Computed values

crystal; symmetry; case; method; remark; result
germanium dangling bond with two Si back-bonds and one Ge back-bond near the SiO₂/Si₀.₇₅Ge₀.₂₅(001) interface, Si₀.₇₅Ge₀.₂₅ relaxed; -; 1.4 Å into the Si0.75Ge0.25 from interface 1, total charge 0, reaction: Ge• + H2O → Ge-OH + H; r2SCAN; "one path at one site in one model; the released atom ends up bonded, not free; more than one step, with one saddle converged; the products have a lower arrangement; not checked against measurements"; backward barrier 0.84 eV
amorphous oxide with a metal composition of In:Ga:Zn = 5:1:6; -; 90 O atoms, defect-free, quenched sample 6; r2SCAN; "not checked against measurements; a learned potential made the glass"; "average initial-state chemical shift in O 1s binding energy for the 5 atoms coordinated to 1 Ga and 2 Zn, with respect to the mean over all oxygen atoms -0.16 eV; mean deviation of the initial-state 1s binding energy from the all-oxygen average for the 4 oxygen atoms bonded to 2 In, 1 Ga and 1 Zn 0.46 eV; average initial-state chemical shift in O 1s binding energy for the 3 atoms coordinated to 2 In and 1 Zn, with respect to the mean over all oxygen atoms -0.15 eV; average initial-state chemical shift in O 1s binding energy for the 19 atoms coordinated to 2 In and 2 Zn, with respect to the mean over all oxygen atoms 0.01 eV; O 1s XPS binding energy shift from the all-O average (initial-state approximation, mean of the 6 sites coordinated to 3 In) -0.49 eV; average initial-state chemical shift in O 1s binding energy for the 9 atoms coordinated to 3 In and 1 Zn, with respect to the mean over all oxygen atoms 0.01 eV"
4H-SiC (P63mc) doped with sulfur to 3.0×10²¹ cm⁻³ (6.25% of the silicon sites); -; periodic array of neutral dopants, site beside 4 C (quasi-cubic), at the undoped r2SCAN lattice, site symmetry m, no spin-orbit coupling; TASK on r2SCAN geometries; "not checked against measurements; one dopant per cell can't show mixed charge states"; number of free carriers per dopant atom in the host bands 0.00
reaction Al(CH3)2Cl* → Al(CH3)2* + Cl* on Al-terminated θ-CuAl2(001) precovered with 3.8 (Cp) per nm²; -; 1.83 nm² cell; rev-vdW-DF2; "this method missed its lab check on clean surfaces' barriers; the barrier may be far too high, as the path may not begin at the reactant's lowest pose; the surface itself rearranges; the layer rearranges into a higher form than its reference, and a lower one may exist; the search may have missed a lower arrangement of the layer; any barrier to entering the layer is left out; only an estimate, as no saddle converged"; transition-state energy relative to the gas-phase reactant 0.28 eV
hydroxylated alpha-phase Al₂O₃ (0001) with 15.3 × 10¹⁴ bridging OH groups per cm²; -; "F atom (in HF, which has no bond to the surface; bonded to H; accepting an H bond from O, donating an H bond to O) of reacted atomic F (turned into HF (with H from the slab, with no bond to the surface)), coverage 0.73 per nm²"; HSE06 ΔSCF on r2SCAN+rVV10 geometries; "its lab check passed, but had no case like this; other products may be lower"; BE(F 1s) relative to E_vac of the surface prior to adsorption (single-line experimental calibration) 689.90 eV
Rh; Fm3̄m; cleavage fracture on a (111) plane decorated with Re_Rh substitutional defects, 4.0 Re per nm² or 1 per 4 primitive cells of the plane, neutral cell, cut between atomic planes 2.19 Å apart; PBEsol on rescaled r2SCAN geometries; "not checked against measurements; may be of another magnetic state"; "W_sep(with Re) − W_sep(pure) per Re atom for rigid cleavage 0.62 eV; σ_max of the rigid traction–separation curve (estimated at the r²SCAN peak position) 40.2 GPa; relative change in maximum cleavage stress with respect to the pristine crystal, estimated at the separation where the r²SCAN traction peaks 6.2 %"
pristine In₀.₅Ga₀.₅As(110); -; "surface Ga atom (bonded to 3 As, and to N of the adsorbate; 0.6 Å below the adsorbate-free surface's top heavy atom) beside intact adsorbed aniline, coverage 0.69 per nm²"; r2SCAN ΔSCF on r2SCAN+rVV10 geometries; "its lab check passed, but had no case like this; the alloy is an ordered stand-in"; "Ga 2p3/2 BE shift from the substrate signal 0.08 eV; Ga 2p3/2 BE shift from the substrate line (initial-state part only) -0.17 eV; final-state component of the Ga 2p3/2 CLS (referenced to the substrate line) 0.25 eV"
SiH₂Cl₂(a) → SiHCl₂(a) + H(a) on Si-terminated t-WSi₂(112) predosed to a coverage of 6.4 Br atoms/nm²; -; 1.24 nm² cell; r2SCAN+rVV10//rev-vdW-DF2; "the same calculation in rev-vdW-DF2 missed its lab check on clean surfaces' barriers; the surface itself rearranges; an adsorbed state may be short-lived; the layer has a lower arrangement that the search missed; the barrier may be too high, as the path starts above the reactants' lowest state; the layer rearranges into a higher form than its reference, and a lower one may exist"; Ea from the adsorbed reactant 1.82 eV
[WO₂(C₇H₄O₃)(OH)(H₂O)]⁻(aq); -; "octahedral, singlet, ligand bound by 1 carboxyl O and 1 phenolic O; ligand, in any protonation state: salicylate"; ωB97M-V/SMD//B3LYP-D4 with 12 explicit outer waters; -; sum of IAO charges on the outer-shell water molecules -0.08 e
ZrSiO₄; I4₁/amd; complex formed by P incorporated on the Si sublattice and P incorporated on the Si sublattice, in its lowest form at each charge; DD-r2SCAN; "the pair may not be bound; not checked against measurements"; "trace of the relaxation volume tensor for q = +2, EF at the VBM -2.8 Å³; charge-state +2 relaxation volume, Fermi level pinned to the conduction band edge 5.8 Å³; change in formation energy per unit tensile biaxial strain in the (001) plane for charge state +2 with the Fermi level at the valence band maximum -21 meV/%; strain derivative of the defect formation energy for uniaxial stress along [100] (tensile strain positive), charge state +2, EF at the VBM, minimum over defect orientations -11 meV/%; maximum strain derivative of the defect formation energy over orientations, uniaxial tension along [100], charge state +2, Fermi level at the VBM -9 meV/%"
otherwise H-covered Si(001)-2×1; -; "band of the antisymmetric deformation of GeH3 bonded to Si (mixed with the antisymmetric deformation of GeH3 bonded to Ge; 2 modes per cell) at the reacting site after the step Ge2H6(g) → GeH3* + GeH3* (at the two atoms of one dimer (bare Si and bare Ge)), 2.4 nm² cell"; rev-vdW-DF2; the product may have lower forms; intensity-weighted mean harmonic frequency 848 1/cm
clean Al(111) + 3.6 F/nm²; -; recoil ejection of AlF from the surface, kick along the outward normal to the group AlF as a whole with ligands that it shared with its neighbours, which has 8 Al-Al and 1 F-Al bonds to the surface and whose Al lies 3.72 Å below the highest atom, 0.83 nm² cell at 0 K, one trajectory after a recoil of 4.942 eV; r2SCAN molecular dynamics; -; "net potential-energy increase ΔEp after 155.97 fs 3.66 eV; net potential-energy increase ΔEp after 208.27 fs 3.59 eV"
short-circuited thin-film capacitor of (001)-oriented P4mm KNbO₃ contacted by the SrO planes of two SrNbO₃(001) electrodes; -; 17 cation planes thick, ending in NbO2, cubic perovskite SrNbO3 strained to fit the film, started as one domain, polarity named as it started, at the interface that the polarization points toward; r2SCAN+rVV10; "not checked against measurements; the film split into two opposed domains, so its polarization and field are only means"; "number of contacts per unit area between film Nb and electrode Sr atoms 25.4 per nm²; shortest distance from a film niobium atom to an electrode strontium atom 3.45 Å; avg. contact length, film Nb to electrode Sr 3.45 Å; number of contacts per unit area between film K and electrode Sr atoms 6.3 per nm²; shortest distance from a film potassium atom to an electrode strontium atom 4.05 Å; avg. contact length, film K to electrode Sr 4.05 Å"
B4 Zn₀.₆₇Mg₀.₃₃O with 2.08% Se occupancy of the anion site; -; stress-free, one quasi-random Zn32Mg16O47Se cell, lowest unconstrained path found for polarization reversal in 48 formula units; HSE06 on r2SCAN+rVV10 geometries; -; calculated band gap Eg (at the transition state) 2.86 eV
the gas-phase ligand exchange MoO2I2 + Al(N(CH3)2)3 → MoO2(N(CH3)2)I + Al(N(CH3)2)2I; -; -; ωB97M-V//ωB97X-D3(BJ); not checked against measurements; ΔHTS (298 K, singlet, step 2 of 2, vs. separated reactants) -108.5 kJ/mol
PdSi; Pnma; free-standing 0.43 nm diameter [001] nanowire, 6 atoms per repeat, as Pd3Si3; r2SCAN; "this method missed its lab check on elements' work functions; partly reconstructed from the ideal cut; counted from a Fermi level inside its gap"; electron work function 4.36 eV
the reaction H2* → 2 H* on Mo(321) precovered with 1.8 PhEt per nm²; -; 1.67 nm² cell, PhEt: ethylbenzene; optB88-vdW//rev-vdW-DF2; "the same calculation in rev-vdW-DF2 missed its lab check on clean surfaces' barriers; it may split as it lands"; Ea from the adsorbed reactant 0.02 eV
α-quartz SiO₂; -; complex formed by P incorporated on the Si sublattice and Sn incorporated on the Si sublattice, charge 0, spin 1/2, about C1 symmetry, nucleus: O with 1 Si at 1.59 Å and 1 Sn at 1.97 Å, 1.97 Å from the atom with the most spin; HSE06; -; "¹⁷O hyperfine coupling (Axx + Ayy + Azz)/3 -52.8 MHz; ¹⁷O anisotropic hfi parameter (A∥ − a)/2 -4.31 MHz; ¹⁷O quadrupolar coupling constant CQ -5.41 MHz; EFG asymmetry parameter η 0.38; net spin within the atom's Voronoi cell 0.029 electrons; l = 0 projected spin population in the atom's PAW sphere 0.006 electrons"
Sb in place of one Mo atom 4.6 Å below the Si-terminated hexagonal MoSi2(10-11) surface; -; -; rev-vdW-DF2; this method missed its lab check on pure metals; substitution energy E_sub with SbH₃ gas minus 3/2 H₂ as the Sb reservoir and solid Mo as the Mo reservoir 4.26 eV
cubic (zinc-blende) ZnS(110) with a 1:1 H₂S:top-layer Zn ratio, one third of the H₂S split to SH + H; -; "surface S atom (bonded to 2 H; donating an H bond to S; 1.9 Å above the adsorbate-free surface's top heavy atom) beside reacted HCl (split into Cl (on Zn) and H (on S)), coverage 0.82 per nm²"; HSE06 ΔSCF on r2SCAN+rVV10 geometries; "its lab check passed, but had no case like this; the surface is metastable, as it has a lower form; other products may be lower"; "BE(S 2p3/2) relative to E_vac of the surface prior to adsorption (single-line experimental calibration) 168.03 eV; S 2p3/2 BE shift from the substrate signal 1.67 eV"
monoclinic HfO₂; -; complex formed by Sc incorporated on the Hf sublattice and Ta incorporated on the Hf sublattice, in its lowest form at each charge; HSE06; "the supercell may bias an open shell's anisotropy; not checked against measurements"; "hydrostatic strain-induced shift in formation energy for charge state q = -1 at ΔV/V = -1.5%, with EF at the valence band maximum -12 meV; hydrostatic strain-induced shift in formation energy for charge state q = -1 at ΔV/V = +1.5%, with EF at the valence band maximum 30 meV; change in defect formation energy at -2% biaxial strain in the (001) plane for charge state -1, with the Fermi level at the VBM -7 meV; change in defect formation energy at +2% biaxial strain in the (001) plane for charge state -1, with the Fermi level at the VBM 6 meV; formation energy change ΔE_form at the VBM for defect charge -1 (uniaxial stress ∥ [100], -1% strain) 36 meV; formation energy change ΔE_form at the VBM for defect charge -1 (uniaxial stress ∥ [100], +1% strain) -36 meV"
Zr₂Si; I4/mcm; randomly distributed substitutional Zr on Si sites, 6.2 per 100 lattice sites, or 19% of the Si sites; r2SCAN on PBEsol geometries; -; electronic density of states at the Fermi energy, N(EF) 0.62 states/(eV atom)
a-InZnO (In:Zn = 2:1); -; "O atom (bonded to 3 In and 1 Zn; to 2 In and 1 Zn without the defect; 3.00 Å from the defect) at an O vacancy holding one H (charge -1; as H on metal; the missing O was bonded to 3 In; nearest metals In at 1.9 Å, In at 2.0 Å, In at 2.7 Å, Zn at 3.0 Å and Zn at 3.1 Å)"; r2SCAN; "such values missed their lab check; a learned potential made the glass; it may ionize in a larger cell; metals trap two of the electrons, and in HSE06 such forms are almost never as stable as charge +1"; "¹⁷O QCC (C_Q) 3.23 MHz; EFG asymmetry parameter η 0.53"
a-GaZnO (Ga:Zn = 1:5); -; "O atom (bonded to 3 Ga; 3.03 Å from the defect) at an O vacancy holding one H (charge +1; as H on metal; the missing O was bonded to 1 Ga and 3 Zn; nearest metals Ga at 1.8 Å, Zn at 2.1 Å, Zn at 2.6 Å, Zn at 2.8 Å and Ga at 3.2 Å)"; r2SCAN; "such values missed their lab check; a learned potential made the glass"; "¹⁷O QCC (C_Q) 4.51 MHz; EFG asymmetry parameter η 0.39"